Computed values

Calculations on MgMn₃STe₃ (#5) with PBEsol+SOC yield a theoretical band-gap energy of 0.81 eV.
With DFT (r2SCAN), we obtain for CdBeZn₂S₄ (#156) a theoretical band-gap energy of 2.34 eV.
Calculations on InGaTe₅ (#82) with hybrid DFT (HSE06) yield a theoretical band-gap energy of 1.65 eV.
Calculations on Cd₂GeS₄ (#121) with hybrid DFT (HSE06) yield a theoretical band-gap energy of 3.03 eV.
With PBEsol+SOC, we obtain for TiAl2Si (I-4m2) (on the lattice of ZrAl2Si) a theoretical band-gap energy of 0.00 eV.
With hybrid DFT (HSE06), we obtain for MgCdSeS (#9) a theoretical band-gap energy of 2.83 eV.
With hybrid DFT (HSE06), we obtain for KNa₂LaI₆ (#146) (+1% biaxial strain in the (0001) plane) a theoretical band-gap energy of 4.55 eV.
With hybrid DFT (HSE06), we obtain for Li₂O (#136) a theoretical band-gap energy of 5.21 eV. When Li2O (Fm-3m) is measured, the band gap is 8.0 eV (single crystal).